Hf2Au2O5 (space group P4/mbm) was studied in DFT (r2SCAN), where its net magnetization equals 0.00 μB per atom.
Pb2OI2 (space group C2/m) was studied in r²SCAN+rVV10, where its net magnetization equals 0.00 μB per atom.
Within DFT (r2SCAN), CuTaSi (space group Pnma) is found to have a ρ_calc of 10.96 g/cm³, an energy relative to competing phases of 15 meV/atom, a cohesion energy of 5.93 eV/atom and a density of states at the Fermi level of 0.09 per eV per atom.
Within DFT (r2SCAN), the (210) surface of Cr5Si3 (space group F222) is found to have a vacuum work function of 4.46 eV.